compound & space group & system & method & result & experiment \\
\hline
fcc Pb & - & - & GGA-PBE & a 5.041 Å; ρ 10.74 g/cm3; average distance from each atom to its closest neighbor 3.565 Å & a = 4.93 Å (fcc, 298 K), density = 11.35 g/cm³ (at STP) \\
monoclinic PtNi$_{3}$Ge$_{2}$Si$_{2}$ & Pm, no. 6 & +3% uniaxial strain along [001], other dimensions held & GGA-PBE & density of states within about 0.2 eV of the Fermi energy 0.339 states/eV per atom & - \\
8H-SiC & P63mc & started as P63mc & r²SCAN & Hill shear modulus 204.4 GPa; aggregate Young's modulus Y (VRH) 471.8 GPa; elastic constant C$_{11}$ 523.8 GPa; elastic constant C$_{12}$ 109.6 GPa; elastic constant C$_{13}$ 50.26 GPa & SiC (hexagonal (α), P63mc): shear modulus = 168.3 GPa (293 K); SiC (phase not stated): Young's modulus = 400 GPa (fiber) \\
GaAlO3 & P21 & +0.75% uniaxial strain along [100] & GGA-PBE & mean atomic volume 14.2 Å³/atom & - \\
monoclinic Ta$_{2}$PtNiSi$_{4}$ & Pm, no. 6 & - & GGA-PBEsol & mean atomic volume 14.5 Å³/atom & - \\
orthorhombic WO$_{2}$F$_{2}$ & Pmc2$_{1}$, no. 26 & +1% biaxial strain in the (100) plane & rev-vdW-DF2 & strain energy 1.612 meV per atom; half-trace of the in-plane stress tensor (compression negative) 1.720 GPa & - \\
Mg3Tm & Pm-3m & - & GGA-PBEsol & magnetization M 0.32 μ_B/atom & - \\
GeSb2Se2Te2 & - & sheet & r2SCAN+rVV10 & mean 2D Young's modulus 87.75 N/m & - \\